Crystal	Space group	System	Functional	Remark	Result
4H-SiC	P63mc	C antisite on the Si site complexed with H in an interstitial position (C(Si)–H(i)), h configuration on the Si sublattice, M(q = +1) = 0 μ_B, M(q = 0) = 1 μ_B, with the q = +1 state metastable	r²SCAN + one-dimensional multiphonon theory with HSE06 coupling	other routes probably dominate; such values missed their lab check badly, and real capture can be far faster	direct multiphonon capture cross-section at 300 K (electron capture at charge +1) 4.7e-20 cm²; direct multiphonon capture cross-section at 300 K (hole capture at charge 0) 6e-19 cm²
α-Al2O3	R-3c	Os on the Al site (OsAl), N↑ − N↓ equivalent to 2 μB at q = +3 and 3 μB at q = +2	HISS + one-dimensional multiphonon theory with HSE06 coupling	the repulsion is overstated; such values missed their lab check badly, and real capture can be far faster	direct multiphonon capture cross-section at 300 K (hole capture at charge +2) 2.1e-22 cm²
β-Ga2O3	C2/m	Li on the Ga site (LiGa), Ga site, CN = 4 (O), d_avg = 1.84 Å, M = 1 μB (q = -1), 0 μB (q = -2), metastable at q = -2	HISS + one-dimensional multiphonon theory with HSE06 coupling	depends on where the coupling is taken; such values missed their lab check badly, and real capture can be far faster	direct multiphonon capture cross-section at 300 K (electron capture at charge -1) 1.4e-23 cm²
GaN	-	Ti in an interstitial position (Ti(i)), N↑ − N↓ equivalent to 0 μB at q = +4 and 1 μB at q = +3	DD-r²SCAN + one-dimensional multiphonon theory with HSE06 coupling	an unsure charge correction; the repulsion is overstated; such values missed their lab check badly, and real capture can be far faster	direct multiphonon capture cross-section at 300 K (hole capture at charge +3) 2.7e-22 cm²
Si	-	Ge in an interstitial position (Ge(i)), N↑ − N↓ equivalent to 0 μB at q = +2 and 1 μB at q = +1	r²SCAN + one-dimensional multiphonon theory with HSE06 coupling	one charge is never the lowest (negative U); from an extrapolated curve; near or past the s-wave limit, so it only shows fast capture; such values missed their lab check badly, and real capture can be far faster	direct multiphonon capture cross-section at 300 K (electron capture at charge +2) 4.7e-13 cm²
monoclinic HfO2	P21/c	Sc on the Hf site (ScHf), N↑ − N↓ equivalent to 1 μB at q = 0 and 0 μB at q = -1	HISS + one-dimensional multiphonon theory with HSE06 coupling	the same atoms are lower as another defect; the host also self-traps holes; from an extrapolated curve; near or past the s-wave limit, so it only shows fast capture; such values missed their lab check badly, and real capture can be far faster	direct multiphonon capture cross-section at 300 K (hole capture at charge -1) 1.6e-12 cm²
β-Si3N4	-	P on the Si site complexed with H in an interstitial position (P(Si)–H(i)), μ_tot(q = +2) = 0 μB, μ_tot(q = +1) = 1 μB, q = +2 in a metastable atomic configuration	HSE06 + one-dimensional multiphonon theory	a lower electronic state was found; it has rearranged away from the named sites; one charge is never the lowest (negative U); the pair isn't bound at some charges; the carrier changes its orbital on the way; one vibration describes it poorly; such values missed their lab check badly, and real capture can be far faster	direct multiphonon capture cross-section at 300 K (hole capture at charge +1) 1.8e-21 cm²; direct multiphonon capture cross-section at 150 K (hole capture at charge +1) 4.6e-23 cm²; direct multiphonon capture cross-section at 450 K (hole capture at charge +1) 1.9e-20 cm²; direct multiphonon capture coefficient at 300 K (hole capture at charge +1) 2.1e-14 cm³/s; activation energy of the capture cross-section near 300 K (hole capture at charge +1) 0.15 eV
m-ZrO2	-	Os on the Zr site (OsZr), N↑ − N↓ equivalent to 2 μB at q = +2 and 3 μB at q = +1	r²SCAN + one-dimensional multiphonon theory with HSE06 coupling	a lower electronic state was found; the carrier changes its orbital on the way; from an extrapolated curve; other routes probably dominate; depends on where the coupling is taken; such values missed their lab check badly, and real capture can be far faster	direct multiphonon capture cross-section at 300 K (electron capture at charge +2) 5.4e-20 cm²
α-quartz SiO2	P3221	Ag in an interstitial position (Ag(i)), μ_tot(q = 0) = 1 μB, μ_tot(q = -1) = 0 μB, q = 0 in a metastable atomic configuration	r²SCAN + one-dimensional multiphonon theory with HSE06 coupling	one charge is never the lowest (negative U); other routes probably dominate; such values missed their lab check badly, and real capture can be far faster	direct multiphonon capture cross-section at 300 K (electron capture at charge 0) 2.8e-23 cm²
InGaZnO4	P2/m	vacancy of O next to a vacancy of O, with its cations ordered, on the O site with 3 In + 1 Zn neighbours at a mean 2.12 Å and the O site with 3 In + 1 Zn neighbours at a mean 2.12 Å, net spin 1 μB at charge +1 and 0 μB at charge 0, in a metastable form at charge 0	HSE06 + one-dimensional multiphonon theory	one charge is never the lowest (negative U); other routes probably dominate; such values missed their lab check badly, and real capture can be far faster	direct multiphonon capture cross-section at 300 K (electron capture at charge +1) 1.5e-19 cm²; direct multiphonon capture cross-section at 150 K (electron capture at charge +1) 1e-22 cm²; direct multiphonon capture cross-section at 450 K (electron capture at charge +1) 1.8e-18 cm²; direct multiphonon capture coefficient at 300 K (electron capture at charge +1) 3.4e-12 cm³/s; activation energy of the capture cross-section near 300 K (electron capture at charge +1) 0.19 eV